Computed values

BEEF-vdW predicts that the (100) facet of Co₅TaV₂ (I4/mmm, no. 139) (d_slab = 7.2 Å) (remark: doubtful: it includes the strain energy of another functional's geometry) has a surface energy of 2.94 J/m². hybrid DFT (HSE06) predicts that the (001) surface of Ag2Cu7 (I4/mmm) (15.2 Å film) (remark: doubtful: it includes the strain energy of another functional's geometry) has a surface energy of 0.85 J/m². DFT (PBEsol) predicts that the (110) facet of FeIr₂Ti₃ (P4/mmm, no. 123) (d_slab = 10.3 Å) has a surface energy of 2.54 J/m². vdW-DF3-opt1 gives the (010) facet of K₂O₅Ti₂ (C2/m, no. 12) (d_slab = 7.5 Å) (remark: doubtful: it includes the strain energy of another functional's geometry) a surface energy of 0.69 J/m². DFT (r2SCAN) gives the (100) facet of Ag₂LaPd₅ (I4/mmm, no. 139) (d_slab = 6.2 Å) a surface energy of 1.33 J/m². SevenNet-l3i5 (machine-learned potential) gives the (100) surface of Ag2CuSnSe4 (I-42m) (8.5 Å film) a surface energy of 0.39 J/m². mBEEF predicts that the (100) facet of Ge₂HfTa₂Ti (I4mm, no. 107) (d_slab = 3.8 Å) (remark: doubtful: it includes the strain energy of another functional's geometry) has a surface energy of 2.26 J/m². HSEsol gives the (110) facet of Mg₃Y₂ (P4/mmm, no. 123) (d_slab = 7.9 Å) (remark: doubtful: it includes the strain energy of another functional's geometry) a surface energy of 0.99 J/m². hybrid DFT (HSE06) predicts that the (11-20) surface of Ti2Mo3 (R-3m) (8.8 Å film) (remark: doubtful: it includes the strain energy of another functional's geometry) has a surface energy of 2.54 J/m². hybrid DFT (HSE06) predicts that the (110) surface of WPt5Zn4 (P4/mmm) (7.9 Å film) (remark: doubtful: it includes the strain energy of another functional's geometry) has a surface energy of 2.00 J/m². hybrid DFT (HSE06) gives the (001) surface of BaPdSn (P213) (10.6 Å film) (remark: doubtful: it includes the strain energy of another functional's geometry) a surface energy of 0.76 J/m². rMS-RPBEl gives the (110) facet of As₄Ca₃Pd₂ (C2/m, no. 12) (d_slab = 8.1 Å) (remark: doubtful: it includes the strain energy of another functional's geometry) a surface energy of 0.70 J/m². optB88-vdW gives the (010) facet of LiO₃ (Imm2, no. 44) (d_slab = 9.9 Å) (remark: doubtful: it includes the strain energy of another functional's geometry) a surface energy of 0.73 J/m². DFT (r2SCAN) predicts that the (101) facet of At₄Au₂Zn (I4̄2m, no. 121) (d_slab = 17.1 Å) (remark: doubtful: it includes the strain energy of another functional's geometry) has a surface energy of 0.06 J/m². hybrid DFT (HSE06) gives the (100) facet of GaIrSc (Pnma, no. 62) (d_slab = 6.3 Å) (remark: doubtful: it includes the strain energy of another functional's geometry) a surface energy of 1.60 J/m². DFT (r2SCAN) gives the (112̄0) facet of AlC₂Nb₄Si (P6̄m2, no. 187) (d_slab = 4.7 Å) a surface energy of 2.50 J/m². SevenNet-l3i5 (machine-learned potential) predicts that the (100) surface of InAu3Sn (Pmmn) (5.5 Å film) has a surface energy of 0.45 J/m². DFT (r2SCAN) gives the (010) surface of TlHClBr (Cm) (15.0 Å film) (remark: doubtful: it includes the strain energy of another functional's geometry) a surface energy of 0.07 J/m². hybrid DFT (HSE06) gives the (101̄0) facet of AlCo₄W (P3̄m1, no. 164) (d_slab = 4.0 Å) (remark: doubtful: it includes the strain energy of another functional's geometry) a surface energy of 1.95 J/m². DFT (PBEsol) gives the (110) facet of ordered Ta₀.₅Nb₀.₅Mo (P4/mmm, no. 123) (d_slab = 9.0 Å) a surface energy of 2.91 J/m². DFT (r2SCAN) gives the (010) surface of TiCu2 (Cmcm) (6.8 Å film) (remark: doubtful: it includes the strain energy of another functional's geometry) a surface energy of 1.77 J/m². MS1 predicts that the (001) facet of Cu₂Mg₄Y₃ (C2/m, no. 12) (d_slab = 7.6 Å) (remark: doubtful: it includes the strain energy of another functional's geometry) has a surface energy of 0.84 J/m². r²SCAN+SOC gives the (112̄0) facet of IrPdRu (P3m1, no. 156) (d_slab = 8.1 Å) (remark: doubtful: it includes the strain energy of another functional's geometry) a surface energy of 2.68 J/m². hybrid DFT (HSE06) predicts that the (100) facet of MoN₄Ti₄ (I4/m, no. 87) (d_slab = 6.6 Å) (remark: doubtful: it includes the strain energy of another functional's geometry) has a surface energy of 2.48 J/m².